HfZrTa2S8 (P2/m), -3% uniaxial strain along [010] | GGA-PBE | density of states within about 0.4 eV of the Fermi level: 0.325 states/eV per atom